| Crystal | Case | Method | Remark | Result |
|---|---|---|---|---|
| Si-H-terminated α-cristobalite SiO2(101) (4.9 groups/nm²) | reaction Si-H* + Hf(MeCp)2Me(OMe) → Si-OMe* + HfH(MeCp)2Me (Hf(MeCp)2Me(OMe) = methoxo(methyl)bis(methylcyclopentadienyl)hafnium), 1.63 nm² slab cell, gas phase at 10 Pa | transition-state theory on rev-vdW-DF2//r2SCAN+rVV10 | this method missed its lab check on sticking probabilities; a lower path may exist | log₁₀ of the net reaction rate per surface site (s⁻¹) at 150 °C, side reactions ignored -13.4; log₁₀ of the net reaction rate per surface site (s⁻¹) at 250 °C, side reactions ignored -11.7; log₁₀ of the net reaction rate per surface site (s⁻¹) at 350 °C, side reactions ignored -10.5; log₁₀ of the net reaction rate per surface site (s⁻¹) at 450 °C, side reactions ignored -9.6 |
| hydroxylated m-HfO2(-111) (2.3 terminal OH/nm², 2.3 bridging OH/nm²) | reaction O-H* + Hf(NMe2)4 → O-Hf(NMe2)3* + HNMe2 (Hf(NMe2)4 = tetrakis(dimethylamido)hafnium) at a full inhibitor layer of (dimethylamino)trimethylsilane (bound by SiMe3(NMe2) + H* → SiC3H9* + C2H7N; 3.1 per nm²), 1.31 nm² slab cell, gas phase at 10 Pa | transition-state theory on optB88-vdW//r2SCAN+rVV10 | not checked against measurements; from a constrained structure, not a true saddle; the final products' energy is unknown; with estimated vibrations | log₁₀ of the net reaction rate per surface site (s⁻¹) at 150 °C, side reactions ignored -55.6; log₁₀ of the net reaction rate per surface site (s⁻¹) at 250 °C, side reactions ignored -46.7; log₁₀ of the net reaction rate per surface site (s⁻¹) at 350 °C, side reactions ignored -40.6 |
| clean (0001) facet of Ru | reaction Hf(NMe2)4 → C8H23HfN4* + H* (by C-H scission; Hf(NMe2)4 = tetrakis(dimethylamido)hafnium) at a full inhibitor layer of phenol (bound by phenol → C6H5O* + ½ H2; 2.5 per nm²), 1.57 nm² slab cell, gas phase at 10 Pa | transition-state theory on optB88-vdW//r2SCAN+rVV10 | not checked against measurements; assumes that the H is carried off; with estimated vibrations | log₁₀ of the net reaction rate per surface site (s⁻¹) at 150 °C, side reactions ignored -4.3; log₁₀ of the net reaction rate per surface site (s⁻¹) at 250 °C, side reactions ignored -4.7; log₁₀ of the net reaction rate per surface site (s⁻¹) at 350 °C, side reactions ignored -5.0 |
| clean (111) facet of Cu | reaction Ru(EtCp)2 → C14H17Ru* + H* (by C-H scission; Ru(EtCp)2 = bis(ethylcyclopentadienyl)ruthenium) at a full inhibitor layer of 1,2,4-triazole (bound by triazole → C2H2N3* + ½ H2; 5.4 per nm²), 1.48 nm² slab cell, gas phase at 10 Pa | transition-state theory on r2SCAN+rVV10 | not checked against measurements; a lower path may exist; assumes that the H is carried off; the inhibitors move aside, over an unknown barrier; with estimated vibrations | log₁₀ of the net reaction rate per surface site (s⁻¹) at 150 °C, side reactions ignored -13.0; log₁₀ of the net reaction rate per surface site (s⁻¹) at 250 °C, side reactions ignored -10.7; log₁₀ of the net reaction rate per surface site (s⁻¹) at 350 °C, side reactions ignored -9.0 |
| dimerized (100) face of Si0.5Ge0.5 (2×1 reconstruction, every dimer atom singly H-terminated) | reaction Si-H* + Ru(EtCp)2 → Si-Ru(EtCp)* + EtCpH (Ru(EtCp)2 = bis(ethylcyclopentadienyl)ruthenium), 1.22 nm² slab cell, gas phase at 10 Pa | transition-state theory on rev-vdW-DF2//r2SCAN+rVV10 | this method missed its lab check on sticking probabilities; a lower path may exist; one random arrangement of the alloy; with estimated vibrations | log₁₀ of the net reaction rate per surface site (s⁻¹) at 150 °C, side reactions ignored -20.4; log₁₀ of the net reaction rate per surface site (s⁻¹) at 250 °C, side reactions ignored -15.6; log₁₀ of the net reaction rate per surface site (s⁻¹) at 350 °C, side reactions ignored -12.3; log₁₀ of the net reaction rate per surface site (s⁻¹) at 450 °C, side reactions ignored -10.0 |
| (0001) facet of wurtzite-type ZnO bearing 5.6 bridging hydroxyl (OH) groups per square nanometer | reaction Ru(tmm)(CO)3 → Ru(tmm)(CO)2* + CO (Ru(tmm)(CO)3 = tricarbonyl(trimethylenemethane)ruthenium) at a full inhibitor layer of (dimethylamino)trimethylsilane (bound by SiMe3(NMe2) + H* → SiC3H9* + C2H7N; 2.8 per nm²), less one molecule per cell,, 1.44 nm² slab cell, gas phase at 10 Pa | transition-state theory on optB88-vdW//r2SCAN+rVV10 | not checked against measurements; from a constrained structure, not a true saddle; the polar slab has an unscreened field; with estimated vibrations | log₁₀ of the net reaction rate per surface site (s⁻¹) at 150 °C, side reactions ignored -10.6; log₁₀ of the net reaction rate per surface site (s⁻¹) at 250 °C, side reactions ignored -8.8; log₁₀ of the net reaction rate per surface site (s⁻¹) at 350 °C, side reactions ignored -7.5 |
| clean (110) facet of W | reaction SiH3(NSi2H6) → SiH2(NSi2H6)* + H* at a full inhibitor layer of butanethiol (bound by BuSH → C4H9S* + ½ H2; 6.1 per nm²), less one molecule per cell,, 1.48 nm² slab cell, gas phase at 10 Pa | transition-state theory on rev-vdW-DF2//r2SCAN+rVV10 | not checked against measurements; from a constrained structure, not a true saddle; its electronic state is in doubt; other bonds change too; the reference layer relaxed to a lower form; the top may be a constrained point on the way into the layer; with estimated vibrations | log₁₀ of the net reaction rate per surface site (s⁻¹) at 150 °C, side reactions ignored -1.9; log₁₀ of the net reaction rate per surface site (s⁻¹) at 250 °C, side reactions ignored -1.6; log₁₀ of the net reaction rate per surface site (s⁻¹) at 350 °C, side reactions ignored -1.3 |
| clean (100) surface of TiN | reaction [C4H9S]* + WOCl4 → Cl* + [C4H9S]WOCl3* at a full inhibitor layer of butanethiol (bound by BuSH → C4H9S* + ½ H2; 5.6 per nm²), less one molecule per cell,, 1.78 nm² slab cell, gas phase at 10 Pa | transition-state theory on rev-vdW-DF2//r2SCAN+rVV10 | not checked against measurements; from a constrained structure, not a true saddle; other bonds change too; the adsorbed precursor is ionized, so this holds only at about one per cell; the product can fall back, so it assumes a further step that takes 1 s; the reference layer relaxed to a lower form; the top may be a constrained point on the way into the layer; with estimated vibrations | log₁₀ of the net reaction rate per surface site (s⁻¹) at 250 °C, side reactions ignored -3.9; log₁₀ of the net reaction rate per surface site (s⁻¹) at 400 °C, side reactions ignored -6.2; log₁₀ of the net reaction rate per surface site (s⁻¹) at 550 °C, side reactions ignored -7.6 |
| W-terminated WC(0001), bare | reaction Ru(dmbd)(CO)3 → Ru(dmbd)(CO)2* + CO* (Ru(dmbd)(CO)3 = tricarbonyl(2,3-dimethylbutadiene)ruthenium), 0.88 nm² slab cell, gas phase at 10 Pa | transition-state theory on optB88-vdW//r2SCAN+rVV10 | r2SCAN+rVV10 missed its lab check on sticking probabilities; a lower path may exist; other bonds change too; the product can fall back, so it assumes a further step that takes 1 s | log₁₀ of the net reaction rate per surface site (s⁻¹) at 150 °C, side reactions ignored -1.0; log₁₀ of the net reaction rate per surface site (s⁻¹) at 250 °C, side reactions ignored -0.6; log₁₀ of the net reaction rate per surface site (s⁻¹) at 350 °C, side reactions ignored -0.4; log₁₀ of the net reaction rate per surface site (s⁻¹) at 450 °C, side reactions ignored -0.2 |
| β-Si3N4(0001) with 6.0 OH and 6.0 NH per nm², carrying the product of Mo(cht)(CO)3 → Mo(cht)(CO)2* + CO | reaction Mo(cht)(CO)2* + H2 → MoH(CO)2(cht·H)*, 1.50 nm² cell, gas at 10 Pa | transition-state theory on ωB97M-V//r2SCAN+rVV10 | not checked against measurements; an approximate top, which may be no true saddle; the precursor's own reaction is doubtful; the product can fall back, so it assumes a further step that takes 1 s; the slab has a lower form; with estimated vibrations | log₁₀ of the net reaction rate per surface site (s⁻¹) at 150 °C, side reactions ignored -21.8; log₁₀ of the net reaction rate per surface site (s⁻¹) at 250 °C, side reactions ignored -19.8; log₁₀ of the net reaction rate per surface site (s⁻¹) at 350 °C, side reactions ignored -18.4; log₁₀ of the net reaction rate per surface site (s⁻¹) at 450 °C, side reactions ignored -17.5 |
| Si(100)-(2×1) with Cl-Si-Si-Cl surface dimers (one Cl per dimer atom) | reaction SnCl4 → SnCl3* + Cl* (opening one of the surface's Si-Si bonds), 1.18 nm² slab cell, gas phase at 10 Pa | transition-state theory on rev-vdW-DF2//r2SCAN+rVV10 | this method missed its lab check on sticking probabilities; an approximate top, which may be no true saddle; its electronic state is in doubt; the product can fall back, so it assumes a further step that takes 1 s; with estimated vibrations | log₁₀ of the net reaction rate per surface site (s⁻¹) at 150 °C, side reactions ignored -26.4; log₁₀ of the net reaction rate per surface site (s⁻¹) at 250 °C, side reactions ignored -23.8; log₁₀ of the net reaction rate per surface site (s⁻¹) at 350 °C, side reactions ignored -22.0; log₁₀ of the net reaction rate per surface site (s⁻¹) at 450 °C, side reactions ignored -20.7 |
| amorphous Al2O3 with 7.2×10¹⁴ OH/cm² | reaction [C6H5O3P]H* + MoCl5 → [C6H5O3P]MoCl4* + HCl at a full inhibitor layer of phenylphosphonic acid (bound by PhPO3H2 + OH* → PC6H6O3* + H2O; 3.6 per nm²), less one molecule per cell,, 1.11 nm² slab cell, gas phase at 10 Pa | transition-state theory on optB88-vdW//r2SCAN+rVV10 | not checked against measurements; an unconfirmed saddle; one patch of a glass that a learned potential made; the reference layer relaxed to a lower form; the slab has a lower form; with estimated vibrations | log₁₀ of the net reaction rate per surface site (s⁻¹) at 250 °C, side reactions ignored -9.1; log₁₀ of the net reaction rate per surface site (s⁻¹) at 400 °C, side reactions ignored -7.6; log₁₀ of the net reaction rate per surface site (s⁻¹) at 550 °C, side reactions ignored -6.6 |